We ran r²SCAN on Sc8MgC4 (C2/m, no. 12) and found that its magnetic moment is 0.11 μ_B/atom.
When CeCuSb2 (P4/nmm) is calculated with r²SCAN, the magnetic moment is 0.00 μ_B/atom.
When SrRuO3 (C2/m) is calculated with r²SCAN, the magnetic moment is 0.00 μ_B/atom. As measured, SrRuO3 (orthorhombic perovskite, Pnma) has a saturation moment per atom of 0.28 μB.
When Mn2AsPO7 (Cm, no. 8) is calculated with r2SCAN+U, the magnetic moment is 0.00 μ_B/atom.
We ran r2SCAN+rVV10 on K3Ce3UTe8 (R-3m, no. 166) and found that its magnetic moment is 0.00 μ_B/atom.
When CsPb2HgBr8 (P-1, no. 2) is calculated with r2SCAN+rVV10, the magnetic moment is 0.01 μ_B/atom.
We ran r2SCAN+U on CrVO5 (Pnma, no. 62) and found that its magnetic moment is 0.00 μ_B/atom.
We ran r²SCAN on LaCo6Sn6 (P6/mmm, no. 191) and found that its magnetic moment is 0.00 μ_B/atom.
We ran r2SCAN+U on RbCoAsF6 (P1, no. 1) and found that its magnetic moment is 0.33 μ_B/atom.
We ran r2SCAN+U on Cs3Li2PuBr8 (P-3m1, no. 164) and found that its magnetic moment is 0.36 μ_B/atom.
We ran r²SCAN on Zr2Mn (C2/m, no. 12) and found that its magnetic moment is 0.00 μ_B/atom.
When Co7Pt (Fm-3m) is calculated with r²SCAN, the magnetic moment is 1.73 μ_B/atom.